Simulation summary

Sn2Ge3C (space group Imm2); hybrid DFT (HSE06); cell volume per atom 22.0 Å³/atom